First-principles data

crystal & symmetry & system & theory & remark & result \\
\hline
Ti replacing Al in the Mo(110) / a-Al₂O₃ / Mo(110) stack with 6.2 O atoms per nm² in excess & - & interface 1, 2.3 Å from the electrode's outer plane, site bound to 5 O, 8.9×10¹³ /cm² & DFT (r2SCAN) & one site in one model; includes another atom's leaving its site & number of electrons the electrode gains from the defect, from Bader analysis 0.25; shortest bond length of the Ti atom, to O 1.87 Å; titanium Bader charge 1.94 e \\
beta-Ga₂O₃ & No. 12 & pair made of a nitrogen dopant on an oxygen site and a carbon dopant on an oxygen site (N(O)–C(O)), charge 0, spin 1/2, on the O site with 3 Ga at a mean 1.87 Å and the O site with 3 Ga at a mean 1.87 Å, about Cs symmetry, nucleus: Ga with 5 O at 1.95 to 2.21 Å and 1 C at 2.01 Å, 2.01 Å from the atom with the most spin & PBEsol on HSE06 geometries & this charge is never the stable one; the isotropic part lacks core polarization & A_iso(⁶⁹Ga) -115 MHz; ⁶⁹Ga anisotropic hyperfine parameter b (A∥ = a + 2b) 1.40 MHz \\
amorphous InGaZnO₄ (quenching rate = 270 K/ps) with one O atom replaced by N & - & oxygen position formerly bound to one gallium (1.82 Å) and two indium atoms (2.13, 2.18 Å) & HSE06 (relaxed in HSE06) & a learned potential made the glass; not checked against measurements, and a related check on crystals missed; the RPA puts such levels lower in energy; one site in one model & (+/−) transition level below the conduction band 0.74 eV \\
bare Cu(111) following bromine adsorption, 18.2 × 10¹⁴ cm⁻² Br added & - & 0.66 nm² supercell & r²SCAN+rVV10 & a rebuilt layer, which a real surface needn't reach; from a provisional projection & Br-Cu ICOHP (avg.), added Br attached to 3 Cu -1.24 eV; ⟨ICOBI⟩(Br–Cu), added Br, CN_Cu = 3 0.18 \\
P21/c monoclinic Hf₀.₅Zr₀.₅O₂ with cation-site Ga (6.25%) and anion-site F (3.12%) & - & fully relaxed, single Hf₁₅Zr₁₅Ga₂O₆₂F₂ SQS & HSE06 on r²SCAN+rVV10 geometries & not checked against measurements & calculated E_g (counting any defect levels) 5.36 eV \\
surface reaction NH* + O* → OH* + N* on the Ir(211) surface & - & - & harmonic transition-state theory on RPBE//rev-vdW-DF2 & - & log10 of the forward rate constant in s⁻¹ at 200 °C, per site at unit coverages -1.5; log10 of the forward rate constant in s⁻¹ at 300 °C, per site at unit coverages 0.9; log10 of the forward rate constant in s⁻¹ at 400 °C, per site at unit coverages 2.6; lg(k_rev/s⁻¹) at 300 °C, site-normalised, unit coverages 2.3 \\
clean Ru(0001) & - & Hf(NO3)4 adsorbed on a full inhibitor layer of (dimethylamino)trimethylsilane (bound by SiMe3(NMe2) → SiC5H14N* + ½ H2; 1.9 per nm²), surface cell area 1.57 nm², p = 10 Pa & transition-state theory on rev-vdW-DF2//r²SCAN+rVV10 & not checked against measurements; it binds more strongly between the inhibitors; the adsorbed precursor is ionized, so this holds only at about one per cell; with estimated vibrations & base-10 logarithm of the equilibrium fractional coverage of the intact adsorbate at 250 °C, without reactions -10.8 \\
SiH3(NMe2) adsorbed on bare NiAl(110) & - & intact molecule, surface coverage 1.08 nm^-2 & vdW-DF2 & - & shortest interfacial Si-Ni bond, adsorbate Si to substrate Ni 2.35 Å \\